DFT results

formula & space group & case & method & work function φ [eV] \\
\hline
PtPd6Ag2 & C2/m & (100) surface, 16.6 Å film & DFT (PBEsol) & 4.83 \\
NbTe4 & P4/mcc & (100) surface, 19.5 Å film & r2SCAN+SOC & 4.83 \\
Bi3SbTe2 & C2/c & (010) surface, 20.9 Å film & vdW-DF-cx & 3.89 \\
Mg2Sc2Ir4B & I4/mmm & (101) surface, 4.7 Å film & GAM & 4.18 \\